crystal & symmetry & case & method & remark & result \\
\hline
monoclinic ZrHfO4 & Pc, #7 & substitutional Ga on the Hf site, polar orthorhombic phase, Hf and Zr in alternate (001) planes, charge -2, spin 1/2, about C1 symmetry, nucleus: O with 1 Ga at 1.96 Å, 1 Hf at 2.07 Å and 1 Zr at 2.09 Å, 1.96 Å from the atom with the most spin & DD-PBE0 on HSE06 geometries & this charge is never the stable one & isotropic ¹⁷O hyperfine coupling a -91.8 MHz; axial ¹⁷O hyperfine coupling b (A∥ = a + 2b) -9.47 MHz; net spin on the atom (in its Voronoi cell) 0.067 electrons \\
In-Ga-O in the amorphous phase (In:Ga at. ratio 1:5) & - & Ga atom (neighbours O at 1.87, 1.92, 1.98 and 2.00 Å; H at 1.68 Å; nearest metal Ga at 2.95 Å; 1.68 Å from the defect) at an O vacancy holding two H (charge 0; as two H on metals; the missing O was bonded to 1 In and 3 Ga; nearest metals Ga at 2.1 Å, Ga at 2.1 Å, In at 2.3 Å, Ga at 2.8 Å and In at 3.5 Å) & LAK on r2SCAN geometries & such values missed their lab check; a learned potential made the glass & quadrupole coupling C_Q of ⁷¹Ga 13.6 MHz; field-gradient asymmetry η 0.44 \\
amorphous InGaZnO4 with a low mass density of 5.24 g cm⁻³ & - & Ga atom (bonded to 4 O; 3.71 Å from the defect) at an O vacancy holding one H (charge +1; as H on metal; the missing O was bonded to 1 In and 2 Zn; nearest metals Zn at 1.8 Å, In at 2.2 Å, Zn at 2.9 Å, Ga at 3.1 Å and Ga at 3.2 Å) & HSE06 on r2SCAN geometries & such values missed their lab check; a learned potential made the glass & quadrupole coupling C_Q of ⁷¹Ga 19.2 MHz \\
β-Pd3Nb & - & r2SCAN-relaxed structure, c < a < b & HSE06 + Boltzmann transport with a constant mean free path & the same calculation in r2SCAN missed its lab check; a component's sign depends on the scattering that is assumed; so anisotropic that a polycrystal's value can lie far from the mean & ordinary weak-field Hall coefficient at 295 K (negative if electron-like) (field along a) 2.71 ×10⁻¹⁰ m³/C; ordinary weak-field Hall coefficient at 295 K (negative if electron-like) (field along b) -2.31 ×10⁻¹⁰ m³/C; ordinary weak-field Hall coefficient at 295 K (negative if electron-like) (field along c) 4.73 ×10⁻¹⁰ m³/C; ordinary weak-field Hall coefficient at 295 K (negative if electron-like) (averaged over directions) 1.71 ×10⁻¹⁰ m³/C \\
gaseous VI3 & - & - & PBE0-D3(BJ) & - & shortest V-I distance (centre to ligand) 2.501 Å; longest V-I distance (centre to ligand) 2.513 Å; intrinsic atomic orbital charge on the central V 0.96 e; Bader charge on the central V 1.39 e \\
a-SiCN:H (39 at.% H, Si36N22C28H54) & - & one NO molecule, at one supercell's bottleneck, with a closest N–H contact of 2.12 Å and its centre 1.95 Å from the nearest atom of the empty host & r2SCAN+rVV10 & the glass is a bond-switching model; the search can miss sites where the gas takes an electron or reacts & length of the hop over the barrier 3.6 Å; largest net move of an atom of the glass in the hop over the barrier 0.6 Å; barrier of that single hop from its shallower side (at coarser settings) 0.23 eV; barrier of that single hop from its deeper side (at coarser settings) 0.37 eV \\
gas-phase reaction CH3NHCN → CH2NCN + H2 & - & - & r2SCAN+rVV10//PBE0-D3(BJ) & the same calculation in ωB97M-V missed its lab check on main-group barriers & activation enthalpy at 298 K (one step) 370.7 kJ/mol \\
amorphous In-Ga-Zn oxide (In:Ga:Zn = 2:3:1) & - & O atom (bonded to 1 In and 2 Ga; 2.45 Å from the defect) at interstitial H (charge -1; as H on metal; nearest metals Ga at 1.6 Å, Zn at 1.7 Å, Ga at 2.5 Å, Ga at 3.0 Å and In at 3.0 Å) & DFT-r2SCAN & such values missed their lab check; a learned potential made the glass; usually not the lowest form at this charge; includes a lasting rearrangement of the glass & quadrupole coupling C_Q of ¹⁷O 5.48 MHz; field-gradient asymmetry η 0.80 \\
AlMe3 adsorbed on fluorinated rutile SnO2(110), with 4.7 terminal F and 4.7 bridging F per nm² & - & coverage 0.78 per nm², reacted: its Al on 2 F, rearranged, and in the adsorbate 1 Al-C bond opened and 1 C-C bond formed & r2SCAN+rVV10 & electrons probably enter the slab's conduction band, so it's sensitive to the cell and method & nonlocal dispersion term of the adsorption energy -0.29 eV \\
ZrCp(NMe2)3 adsorbed on amorphous SiO2 with 4.1 OH per nm² & - & molecular adsorption, coverage 0.69 nm⁻² & rev-vdW-DF2//r2SCAN+rVV10 & the same calculation in r2SCAN+rVV10 missed its lab check; one small patch, and a learned potential made the glass; the surface is metastable, as it has a lower form; at best metastable, as a reacted form is lower in r2SCAN+rVV10 & adsorption energy (negative if bound) -1.22 eV \\
Ir & Fm-3m & H-O pair (interstitial H and O off-centre on a vacant Ir site), 108-site supercell, 4.22 Å apart, sharing no host neighbours, H beside 6 Ir, O beside 3 Ir & RPBE on rescaled r2SCAN geometries & not checked against measurements; may include binding to the vacancy beside O & binding energy (positive if they attract) 0.082 eV \\
4H-SiC & P63mc & O on C's site next to interstitial F, in its lowest form at each charge & DFT-r2SCAN & not checked against measurements & relaxation volume (charge 0) 11.0 Å³; slope of the formation energy with tensile biaxial strain in the (001) plane (charge 0) -235 meV/%; slope of the formation energy with tensile strain under uniaxial stress along [100] (charge 0, minimum over orientations) -132 meV/%; slope of the formation energy with tensile strain under uniaxial stress along [100] (charge 0, maximum over orientations) -18 meV/% \\
asymmetric Σ3 (771)/(113) tilt boundary about [1-10] in face-centred cubic copper & - & - & DFT-r2SCAN & not checked against measurements & work of separation 3.26 J/m² \\
the gas-phase reaction Rh(allyl)(C2H4)2 + NH3 → Rh(NH2)(C2H4)2 + propene & - & - & PBE0-D3(BJ) & not checked against measurements & reaction enthalpy at 298 K 105.1 kJ/mol; reaction entropy at 298 K and 1 bar 40 J/(mol K) \\
ZrO2 in the tetragonal P42/nmc phase with 9.38% germanium substitution on the cation sublattice & - & stress-free, Zr29Ge3O64 SQS supercell, one configuration & DFT-r2SCAN & not checked against measurements & shortest edge of the pseudocubic cell 5.067 Å; middle edge of the pseudocubic cell 5.075 Å; longest edge of the pseudocubic cell 5.248 Å \\
a-In–Ga–Zn–O with cation ratio In:Ga:Zn = 1:3:2 & - & O atom (neighbours Ga at 1.80 Å (which has 3 O), Zn at 1.94 Å (4 O), Zn at 2.01 Å (4 O); 1.85 Å from the defect) at an O vacancy (charge +1; the missing O was bonded to 2 Ga and 1 Zn; nearest metals Ga at 1.6 Å, Ga at 1.9 Å, Zn at 2.1 Å, Zn at 3.8 Å and Ga at 3.8 Å) & HSE06 on r2SCAN geometries & a learned potential made the glass; this form is never the stable one in HSE06 & net s spin on the atom (in its PAW sphere) 0.006 electrons; net p spin on the atom (in its PAW sphere) 0.064 electrons \\
Zn(hfac) adsorbed on Rh(111) & - & hfac: hexafluoroacetylacetonate & rev-vdW-DF2 & - & longest C-F bond length within the adsorbate 1.36 Å \\
perovskite phase of CaTiO3 & - & (001) film at +3% biaxial strain, space group Pmn21 & r2SCAN+rVV10 & not checked against measurements & share of O in the valence band edge 0.96; share of Ti in the conduction band edge 0.90; share of O in the conduction band edge 0.09 \\
gas-phase reaction Ti(C5Me5)(OMe)3 + NH3 → Ti(NH2)(OMe)3 + C5Me5H & - & - & transition-state theory on ωB97M-V//PBE0-D3(BJ) & not checked against measurements; the barrier from the reactants' complex may be much higher & log10 of the rate per molecule in s⁻¹ under 100 Pa of the co-reactant (200 °C) -15.6; log10 of the rate per molecule in s⁻¹ under 100 Pa of the co-reactant (300 °C) -12.4; log10 of the rate per molecule in s⁻¹ under 100 Pa of the co-reactant (400 °C) -10.2 \\
W & Im-3m & Be on W's site & DFT-PBEsol & this method missed its lab check & isotropic principal value of the elastic dipole (positive if it expands the crystal) -9.3 eV \\
a-Al2O3 (7.2 OH/nm²) & - & surface O atom (bonded to H and 2 Al; donating an H bond to O; 2.5 Å below the adsorbate-free surface's top heavy atom) beside intact adsorbed AlHMe2, surface coverage 0.90 nm⁻² & HSE06 ΔSCF on r2SCAN+rVV10 geometries & its lab check passed, but had no case like this; one small patch, and a learned potential made the glass; the surface is metastable, as it has a lower form; a bond of the surface opens & core-level O 1s binding energy (from the vacuum level of the adsorbate-free surface, calibrated to one measured line) 537.97 eV; core-level O 1s binding-energy shift (relative to the substrate's own line) 1.98 eV \\
ScPt2Sn & Fm-3m & r2SCAN structure & LAK + Boltzmann transport with a constant mean free path & not checked against measurements; the lattice has imaginary phonons at 295 K in one or more functionals & transverse orbital magnetoresistance Δρ/ρ (averaged over three axes, with field times mean free path at 100 T nm) 1.5 %; transverse orbital magnetoresistance Δρ/ρ (averaged over three axes, with field times mean free path at 1000 T nm) 45 %; longitudinal orbital magnetoresistance Δρ/ρ (averaged over three axes, with field times mean free path at 100 T nm) 0.84 %; longitudinal orbital magnetoresistance Δρ/ρ (averaged over three axes, with field times mean free path at 1000 T nm) 18 % \\
hexagonal WC & P-6m2, #187 & self-supporting film (orientation (10-10), thickness 0.51 nm), asymmetric slab of 4 atomic layers, C-terminated top surface & DFT-r2SCAN & magnetic here, unlike the bulk, perhaps spuriously; functionals differ widely on its moments & largest atomic magnetic moment 0.21 μB; lowest atomic magnetic moment (negative if opposed to the largest) -0.06 μB; net sum of the atomic magnetic moments (per 4-atom cell) 0.17 μB \\
gaseous SiH3(SiMe3) & - & name: (trimethylsilyl)silane & ωB97X-D3(BJ) & - & Si-H distance (center to ligand) 1.492 Å; Si-Si distance 2.335 Å; H-Si-H angle (at the central atom) 108 degrees; H-Si-Si angle (at the central atom) 111 degrees \\